With r2SCAN+rVV10, we obtain for a shorted thin-film capacitor of wurtzite-structured GaN(0001) with N-terminated ZrN(111) as top and bottom electrodes (8 cation planes thick, rock-salt ZrN strained to fit the film, abrupt single-domain model, at the interface that the polarization points toward) (remark: not checked against measurements) an areal density of contacts from the film's Ga to the electrode's N of 11.4 per nm², a shortest length of contacts from the film's Ga to the electrode's N of 1.93 Å, a mean length of contacts from the film's Ga to the electrode's N of 1.93 Å, an areal density of contacts from the film's Ga to the electrode's Zr of 34.2 per nm², a shortest length of contacts from the film's Ga to the electrode's Zr of 3.51 Å and a mean length of contacts from the film's Ga to the electrode's Zr of 3.53 Å.